Simulation summary

DFT (LDA) gives ordered Hg0.5Zn0.5Te (110) in I-42d, tetragonal (d_slab = 6.7 Å) a conduction band minimum below the vacuum level of 3.96 eV.
DFT-PBEsol predicts that Ni5Al (010) in Pmmn, orthorhombic (d_slab = 11.1 Å) has a work function of 4.63 eV.
DFT-r2SCAN predicts that ordered Mg0.5Cd0.5HfTiO5 in Cm, monoclinic (remark: doubtful) has a harmonic mean of the directional hole effective masses of 5.112 m0.
DFT-PBEsol predicts that Zn3SnSe4 in I-42m has a lattice parameter a of 5.934 Å, a c-axis length of 11.62 Å, a D_calc of 5.117 g/cc, a ⟨d_NN⟩ of 2.507 Å and an average distance from Zn to its 4 nearest neighbors of 2.469 Å.
DFT (LDA) predicts that Y5PdCu4 in P4/mmm, tetragonal has an electronic density of states near the Fermi level (within about 0.4 eV) of 0.745 states/eV per atom.
mBEEF gives Hf5VC2N4 in P3m1, trigonal an electronic density of states near the Fermi level (within about 0.4 eV) of 0.326 states/eV per atom.
rev-vdW-DF2 gives ZrAgAl in P6_3/mmc, hexagonal (remark: doubtful: it includes the strain energy of another functional's geometry) an enthalpy of formation of -0.28 eV atom⁻¹.
DFT-r2SCAN predicts that the point defect v_Ni^0 (5-fold site) in La2Ni3Zn5 in P-4m2, tetragonal (30 atoms/cell) has a mean radial displacement of the defect's first coordination shell (positive outward) of -0.081 Å and a displacement d_max of the most displaced host atom of 0.364 Å.
rVV10 predicts that a two-dimensional crystal of Eu3Bi2S4F4 in I4/mmm, tetragonal (1-layer) (remark: doubtful) has an electronic density of states near the Fermi level (within about 0.2 eV) of 2.182 states/eV per atom.
DFT-PBEsol gives manganese diantimonide (111) in Pa-3, cubic (d_slab = 11.2 Å) a ⟨d_NN⟩ of 2.693 Å, a geometric slab thickness excluding atomic radii of 9.619 Å and a smallest interatomic separation of 2.660 Å.
DFT-PBEsol predicts that Mn2ZnC in R3m, rhombohedral has an enthalpy of formation of -0.09 eV atom⁻¹.
DFT (LDA) predicts that the point defect H_i^0 in ScInTe2 in R3m, rhombohedral (28 atoms/cell) has an electronic density of states near the Fermi level (within about 0.4 eV) of 0.143 states/eV per atom.
DFT-HSE06 gives CaPdAs2 (001) in Cmcm, orthorhombic (d_slab = 4.6 Å) (remark: doubtful: it includes the strain energy of another functional's geometry) an E_surf of 0.55 J/m².
DFT-r2SCAN predicts that S substituting for P (next to 4 Al) in GaAlPSb in P-4m2 (1 in 8) has a lattice parameter a of 4.128 Å, a c-axis length of 11.52 Å, an average bond length at the dopant site (4 nearest neighbors) of 2.484 Å and a volumetric strain based on volume per atom of 0.213 %.
DFT-PBEsol gives a film, in (0001) orientation, of Cr3N2 (thickness ≈ 7 Å, O substituted for the outermost N) an electronic density of states near the Fermi level (within about 0.2 eV) of 1.013 states/eV per atom.
MACE-MPA-0 (machine-learned potential) gives NbCoPtAl in F222 a C44 of 78.51 GPa, a Poisson's ratio (Voigt–Reuss–Hill average) of 0.356, a v_L (polycrystal) of 5.084 km/s, a transverse wave speed c_T in a polycrystalline solid of 2.404 km/s and a Debye temperature derived from elastic moduli of 330.1 K.
SevenNet-l3i5 (machine-learned potential) gives the point defect Ga_Mn in YCuMnTe3 in Cmcm, orthorhombic (1/6 substitution) (remark: doubtful: it includes the strain energy of another functional's geometry) a ΔE_sub of -0.14 eV.
SCAN+rVV10 predicts that the point defect Ga_C (site 3 of 4) in AgC4NH3I in P-1, triclinic (1/16 substitution) (remark: doubtful: it includes the strain energy of another functional's geometry) has a ΔE_sub of 2.33 eV.
WC gives the point defect Zr_Hf^0 in ordered CaHf0.5Zr0.5Sb2 in P2/m, monoclinic (32 atoms/cell) an electronic density of states near the Fermi level (within about 0.4 eV) of 0.278 states/eV per atom.
r2SCAN+rVV10 predicts that the (11-20) surface of Pt2NiAg in R-3m (8.2 Å film) (remark: doubtful: it includes the strain energy of another functional's geometry) has an E_surf of 2.24 J/m².
DFT (LDA) predicts that the point defect Te_P (site 1 of 3) in Ca2Ir3RhP4 in C222, orthorhombic (1/12 substitution) (remark: doubtful: it includes the strain energy of another functional's geometry) has a ΔE_sub of 2.71 eV.
DFT-r2SCAN predicts that YPtGa4 (110) in Cmcm, orthorhombic (d_slab = 4.1 Å) (remark: doubtful) has an electronic density of states near the Fermi level (within about 0.2 eV) of 0.460 states/eV per atom.
DFT-r2SCAN gives a neutral Ti vacancy (next to 3 C and 3 N) in HfTi3C2N2 in R-3m (32-atom cell) an electronic density of states near the Fermi level (within about 0.4 eV) of 0.257 states/eV per atom.
DFT-r2SCAN predicts that a neutral H interstitial in Zr2TiN in Immm (36-atom cell, from the pure elements) has a defect formation energy of -0.78 eV.